Simulation summary

Task: estimate the r2SCAN+D4 result for alpha-Ta2C.
Answer: net magnetic moment μ 0.0 μ_B/atom

Q: What does r2SCAN+rVV10 give for Hg2Ge2As3P in C2?
A: The net magnetic moment μ is 0.0 μ_B/atom.

Task: estimate the r2SCAN+rVV10 result for Ba3 O3 S4 V2 in P6_3 (remark: the magnetic order is undecided).
Answer: net magnetic moment μ 0.2 μ_B/atom

Q: What does DFT-HSE06 give for Ba2 Ca2 S1 Sb2 in I4/mmm?
A: The net magnetic moment μ is 0.0 μ_B/atom.

Q: What does DFT-r2SCAN give for Co1 Fe7 in Im-3m?
A: The net magnetic moment μ is 2.5 μ_B/atom.

Q: What does r2SCANh give for O4 Sr2 V1 in I4/mmm?
A: The net magnetic moment μ is 0.0 μ_B/atom.

Q: What does r2SCAN+rVV10 give for C2 Na1 Nd1 O6 in Pmc2_1 (remark: 4f moments left out)?
A: The net magnetic moment μ is 0.0 μ_B/atom.

Q: What does DFT-r2SCAN give for As2 Ca1 Ga2 in P2/m?
A: The net magnetic moment μ is 0.0 μ_B/atom.